Simulation summary

We ran SCAN+rVV10 on BeF3Rb (P212121, orthorhombic) and found that its calculated band gap is 7.37 eV.
We ran r2SCAN on the O5TaV(100) surface (P4/n, tetragonal) (13.6 Å thick film) and found that its calculated band gap is 2.08 eV.
When the ClNaO2(100) surface (C2/c, monoclinic) (11.6 Å thick film) is calculated with HSE12, the calculated band gap is 5.20 eV.
We ran HSE06 on BrI2Li3 (Imm2, orthorhombic) and found that its calculated band gap is 5.26 eV.
When ordered MgSe0.5Te0.5 (R-3m, rhombohedral) is calculated with PBEsol+D4, the calculated band gap is 0.49 eV.
When the Ag2GeS4Sb(010) surface (Pmn21, orthorhombic) (12.0 Å thick film) is calculated with r2SCAN+D3(BJ)-ATM, the calculated band gap is 0.00 eV.
We ran HSE06 on Cu8Fe (I4/mmm, tetragonal) (remark: not the ground state) and found that its calculated band gap is 0.00 eV.
We ran HISS on the (010) surface of Zr6FeCo5 (Cmmm) (6.7 Å film) and found that its calculated band gap is 0.00 eV.
When Cd2Si2PAs3 (C2) is calculated with GW (G0W0@r2SCAN), the calculated band gap is 1.76 eV.
When the LuO3V perovskite(100) surface (5.5 Å thick film) is calculated with r2SCAN, the calculated band gap is 0.74 eV.
We ran TASK on Cd6HgMgS4Se4 (Pm, monoclinic) and found that its calculated band gap is 1.94 eV.
We ran LDA on the BiCa2Na3O6(001) surface (Fddd, orthorhombic) (10.0 Å thick film) and found that its calculated band gap is 1.62 eV.
When Cs2KRbSe2Te4 (Cm, monoclinic) is calculated with HSE06, the calculated band gap is 1.29 eV.
We ran HSE06 on CoPtNi2 (I-4m2) and found that its calculated band gap is 0.00 eV.
When the HgTl(110) surface (Pm-3m, cubic) (10.6 Å thick film) is calculated with SG4, the calculated band gap is 0.00 eV.
When the AgCl5K4(110) surface (I4, tetragonal) (13.5 Å thick film) is calculated with PBEsol, the calculated band gap is 3.03 eV.
When the InPt2Ti2(100) surface (P4/mbm, tetragonal) (11.0 Å thick film) is calculated with r2SCAN, the calculated band gap is 0.00 eV.
We ran HSE06 on the FeScZr2(001) surface (Pnma, orthorhombic) (8.5 Å thick film) and found that its calculated band gap is 0.00 eV.
When the Pb4S4SeSn(010) surface (Imm2, orthorhombic) (8.9 Å thick film) is calculated with HSE06, the calculated band gap is 1.21 eV.
We ran SOGGA on Co2Fe2Mo (P-1, triclinic) and found that its calculated band gap is 0.00 eV.
We ran PBEsol on the (110) surface of TiCoNiCu (P4mm) (8.4 Å film) and found that its calculated band gap is 0.00 eV.
When Al4FeOs (Pmc21, orthorhombic) is calculated with HISS, the calculated band gap is 0.00 eV.
We ran r2SCAN on AuPSr (I-4m2, tetragonal) and found that its calculated band gap is 0.00 eV.
When AlNi2Ti2 (P4/mbm, tetragonal) is calculated with HSEsol, the calculated band gap is 0.00 eV.